Simulation summary

| Compound | System | Theory | Remark | Bare-substrate work function [eV] |
|---|---|---|---|---|
| pristine (111) facet of Al | ordered monolayer of the thiol C6H6S (R-SH → RS* + ½ H2, R = phenyl), 4.15 × 10¹⁴ molecules/cm², 2 per cell | rev-vdW-DF2 | not checked against measurements | 4.23 |
| pristine (100) facet of Cu | ordered monolayer of the thiol C11H25NS (R-SH → RS* + ½ H2, R = 11-aminoundecyl), 5.26 × 10¹⁴ molecules/cm², 2 per cell | r²SCAN+rVV10 on rev-vdW-DF2 geometries | not checked against measurements | 4.66 |
| bare Ir(111) | ordered monolayer of the alcohol C10H5F17O (R-OH → RO* + ½ H2, R = 1H,1H,2H,2H-perfluorodecyl), 3.14 molecules per nm², 2 per cell | BEEF-vdW on rev-vdW-DF2 geometries | not checked against measurements | 5.72 |
| pristine (111) facet of Pt | ordered monolayer of the phosphonic acid C11H25O3P (R-PO(OH)2 → RPO3H* + ½ H2, R = undecyl), 5 × 10¹⁴ molecules/cm², 1 per cell | r²SCAN+rVV10 on rev-vdW-DF2 geometries | not checked against measurements | 5.84 |